First-principles data

LDA predicts that NbMoWPt2Si6 (Cm, monoclinic) (remark: doubtful: it includes the strain energy of another functional's geometry) has an E_mix (ref. NbMo2Pt2Si6 and NbW2Pt2Si6, both Cm) of 0.224 meV/atom.